First-principles data

Zn$_{3}$SiAs$_{4}$ (Pmn2$_{1}$) by r2SCAN -> Bader volume averaged over Zn sites 15.9 Å^3, Bader volume averaged over Si sites 13.7 Å^3, Bader volume averaged over As sites 28.1 Å^3
La$_{2}$RhIn (Pnma) by r2SCAN -> Bader volume averaged over La sites 25.8 Å^3, Bader volume averaged over Rh sites 28.4 Å^3, Bader volume averaged over In sites 33.9 Å^3
RhIr4Al5 (P4/mmm) by r2SCAN -> Bader volume averaged over Rh sites 20.9 Å^3, Bader volume averaged over Ir sites 22.8 Å^3, Bader volume averaged over Al sites 4.3 Å^3
KRaPS$_{4}$ (Pnma) by r2SCAN+rVV10 -> Bader volume averaged over K sites 22.9 Å^3, Bader volume averaged over Ra sites 29.7 Å^3, Bader volume averaged over P sites 10.0 Å^3, Bader volume averaged over S sites 33.6 Å^3